Formula	Case	Functional	Remark	Binding energy versus interstitial H 4.1 Å into amorphous SiO₂, positive if bound, n-type limit with E_F at the a-InGaZnO₄ CBM [eV]
an O vacancy with added H near the interface of amorphous SiO2 on amorphous InGaZnO4	5.6 Å into the amorphous SiO2 from interface 1	HSE06	one site in one model; not checked against measurements	1.44